r2SCAN+rVV10 run on (NO2)PF6 (Cmmm, orthorhombic) finished: DOS effective mass md* of the conduction band = 10 m_e, effective density of states in the conduction band at room temperature = 8.1e+20 per cm³, energy separation between the two lowest conduction bands = 0.11 eV, hole effective mass = 13 m_e, hole DOS mass mdh = 16 m_e, NV (300 K) = 1.7e+21 per cm³
r2SCAN+rVV10 run on Cs4NiP2S8 (P-1) finished: DOS effective mass md* of the conduction band = 8.1 m_e, effective density of states in the conduction band at room temperature = 5.8e+20 per cm³, energy separation between the two lowest conduction bands = 0.82 eV, hole effective mass = 19 m_e, hole DOS mass mdh = 18 m_e, NV (300 K) = 1.9e+21 per cm³
DFT-r2SCAN run on Ba2RuF8 (C2/m) finished: DOS effective mass md* of the conduction band = 36 m_e, effective density of states in the conduction band at room temperature = 5.5e+21 per cm³, energy of the next same-spin conduction band above the lowest conduction band = 0.01 eV, hole DOS mass mdh = 25 m_e, NV (300 K) = 3.1e+21 per cm³, ΔE to next VB (same spin) = 0.72 eV
r2SCAN+U run on Na3MnIn3O8 (R-3m) finished: DOS effective mass md* of the conduction band = 1.8 m_e, effective density of states in the conduction band at room temperature = 6.1e+19 per cm³, energy of the next same-spin conduction band above the lowest conduction band = 0.27 eV, hole effective mass = 3.8 m_e, hole DOS mass mdh = 8.1 m_e, NV (300 K) = 5.8e+20 per cm³
DFT-r2SCAN run on Ba2PoO5 (C2/c) finished: DOS effective mass md* of the conduction band = 0.66 m_e, effective density of states in the conduction band at room temperature = 1.3e+19 per cm³, energy separation between the two lowest conduction bands = 1.11 eV, hole effective mass = 4.6 m_e, hole DOS mass mdh = 8.3 m_e, NV (300 K) = 6e+20 per cm³
r2SCAN+rVV10 run on C10H18FNO3 (P21) finished: DOS effective mass md* of the conduction band = 1.3 m_e, effective density of states in the conduction band at room temperature = 3.7e+19 per cm³, energy separation between the two lowest conduction bands = 0.38 eV, hole effective mass = 11 m_e, hole DOS mass mdh = 8.4 m_e, NV (300 K) = 6.2e+20 per cm³
r2SCAN+U run on natrochalcite-type NaCo2Mo2O10H3 finished: DOS effective mass md* of the conduction band = 5.5 m_e, effective density of states in the conduction band at room temperature = 3.2e+20 per cm³, energy of the next same-spin conduction band above the lowest conduction band = 0.00 eV, hole effective mass = 6.3 m_e, hole DOS mass mdh = 5.9 m_e, NV (300 K) = 3.6e+20 per cm³
DFT-r2SCAN run on K2Zn3S4 (Ibam, orthorhombic) finished: DOS effective mass md* of the conduction band = 0.28 m_e, effective density of states in the conduction band at room temperature = 3.8e+18 per cm³, energy separation between the two lowest conduction bands = 0.72 eV, hole effective mass = 1.9 m_e, hole DOS mass mdh = 4.8 m_e, NV (300 K) = 2.6e+20 per cm³
DFT-r2SCAN run on K2SrGeO4 (I-4, tetragonal) finished: DOS effective mass md* of the conduction band = 0.44 m_e, effective density of states in the conduction band at room temperature = 7.3e+18 per cm³, energy separation between the two lowest conduction bands = 3.23 eV, hole effective mass = 9.9 m_e, hole DOS mass mdh = 19 m_e, NV (300 K) = 2.1e+21 per cm³
r2SCAN+rVV10 run on C11H13NO3 (P2_1, monoclinic) finished: DOS effective mass md* of the conduction band = 14 m_e, effective density of states in the conduction band at room temperature = 1.3e+21 per cm³, energy separation between the two lowest conduction bands = 0.00 eV, hole effective mass = 7.0 m_e, hole DOS mass mdh = 4.8 m_e, NV (300 K) = 2.6e+20 per cm³
DFT-r2SCAN run on BaCdScF7 (Cmcm, orthorhombic) finished: DOS effective mass md* of the conduction band = 0.72 m_e, effective density of states in the conduction band at room temperature = 1.5e+19 per cm³, energy separation between the two lowest conduction bands = 0.81 eV, hole effective mass = 9.0 m_e, hole DOS mass mdh = 14 m_e, NV (300 K) = 1.4e+21 per cm³
r2SCAN+rVV10 run on Ba2MgCl6 (P2_1/c, monoclinic) finished: DOS effective mass md* of the conduction band = 2.3 m_e, effective density of states in the conduction band at room temperature = 8.6e+19 per cm³, energy separation between the two lowest conduction bands = 0.00 eV, hole effective mass = 3.0 m_e, hole DOS mass mdh = 3.5 m_e, NV (300 K) = 1.6e+20 per cm³
r2SCAN+rVV10 run on LiDyTe2 (P-3m1, trigonal) finished: DOS effective mass md* of the conduction band = 1.4 m_e, effective density of states in the conduction band at room temperature = 4e+19 per cm³, energy separation between the two lowest conduction bands = 2.44 eV, hole effective mass = 0.42 m_e, hole DOS mass mdh = 1.3 m_e, NV (300 K) = 3.8e+19 per cm³
DFT-r2SCAN run on TlCuZrF7 (Cmcm) finished: DOS effective mass md* of the conduction band = 29 m_e, effective density of states in the conduction band at room temperature = 3.9e+21 per cm³, energy of the next same-spin conduction band above the lowest conduction band = 0.01 eV, hole DOS mass mdh = 19 m_e, NV (300 K) = 2.1e+21 per cm³, ΔE to next VB (same spin) = 0.00 eV
DFT-r2SCAN run on silica (Ima2, orthorhombic) finished: DOS effective mass md* of the conduction band = 0.61 m_e, effective density of states in the conduction band at room temperature = 1.2e+19 per cm³, energy separation between the two lowest conduction bands = 2.91 eV, hole effective mass = 5.3 m_e, hole DOS mass mdh = 14 m_e, NV (300 K) = 1.3e+21 per cm³
r2SCAN+U run on Ca2MgCr2O8·2H2O (P-1, triclinic) finished: DOS effective mass md* of the conduction band = 8.1 m_e, effective density of states in the conduction band at room temperature = 5.8e+20 per cm³, energy of the next same-spin conduction band above the lowest conduction band = 0.08 eV, E_CBM(opposite spin) − E_CBM = 0.85 eV, hole effective mass = 7.5 m_e, hole DOS mass mdh = 6.4 m_e